{"formula": "Ba₂ScBiHf₂O₉", "sg": "#65", "xc": "PBEsol", "formation energy from the elements [eV per atom]": -3.06}
{"formula": "Co₂BiAsS₂", "sg": "#4", "xc": "PBEsol", "remark": "doubtful: the gap is so narrow that the bands may be inverted", "average electron effective mass [m_0]": 2.37}
{"formula": "Ba2MnSO6", "sg": "P4/mmm", "xc": "MACE-MPA-0 (machine-learned potential)", "remark": "not the ground state", "lowest optical-branch frequency at the BZ center (negative for an imaginary mode) [1/cm]": -724.7}
{"formula": "SrCuBi", "sg": "#187", "xc": "PBEsol", "θD^el [K]": 213.4}
{"formula": "Sb₂S₃", "sg": "#11", "xc": "HSE06+D3(BJ)", "remark": "doubtful", "average electron effective mass [m_0]": 0.30}
{"formula": "BaCu₂Si", "sg": "#160", "xc": "HISS", "density of states within about 0.2 eV of the Fermi energy [states/eV per atom]": 0.400, "Fermi-surface average of vF [10⁵ m/s]": 5.093}
{"formula": "Sc2TiAs3", "sg": "I4/mmm", "xc": "r2SCAN", "formation energy from the elements [eV per atom]": -1.38}
{"formula": "Hf3ZrS6Se2", "sg": "C2/m", "xc": "rev-vdW-DF2", "mh* (harmonic average over directions) [m_0]": 0.303}
{"formula": "Pb2HfS4", "sg": "Pbam", "xc": "PET-OMAD-S (machine-learned potential)", "polycrystalline shear modulus in the Voigt-Reuss-Hill approximation [GPa]": 20.90, "Young's modulus (Voigt–Reuss–Hill average) [GPa]": 54.45, "Poisson's ratio (Voigt–Reuss–Hill average)": 0.302, "aggregate compressional wave velocity VP [km/s]": 3.210, "aggregate shear-wave velocity VS [km/s]": 1.708, "θD^el [K]": 197.3}
{"formula": "NbTe₄", "sg": "#124", "case": "+0.75% equibiaxial strain in (100)", "xc": "MACE-MPA-0 (machine-learned potential)", "strain energy [meV/atom]": 0.880, "average in-plane stress (tensile positive) [GPa]": 0.631}
{"formula": "La₂AgAuSn₄", "sg": "#38", "xc": "r2SCAN", "formation energy from the elements [eV per atom]": -0.54}
{"formula": "Au₃Cd", "sg": "#139", "case": "under uniaxial strain of +1% in the [110] direction", "xc": "LDA", "density of states within about 0.2 eV of the Fermi energy [states/eV per atom]": 0.297, "Fermi-surface average of vF [10⁵ m/s]": 12.86, "strain energy [meV/atom]": 0.462, "stress along the uniaxial loading direction (positive for tension) [GPa]": 0.723}
{"formula": "TaSn", "sg": "#194", "xc": "PET-OMAD-S (machine-learned potential)", "remark": "without LO-TO splitting", "maximum zone-center phonon frequency (no LO-TO splitting) [1/cm]": 240}
{"formula": "SnSi₇", "sg": "#121", "case": "fixed GeSi₇ cell", "xc": "HSE06@PBE", "calculated band gap Eg [eV]": 0.87}
{"formula": "MgCd₄STe₄", "sg": "#119", "xc": "r2SCAN", "formation energy from the elements [eV per atom]": -0.69}
{"formula": "double perovskite Ba₂YSbO₆", "sg": "#225", "case": "shear strain of +4.5% between the [110] and [001] directions", "xc": "HSE06", "calculated band gap Eg [eV]": 5.71}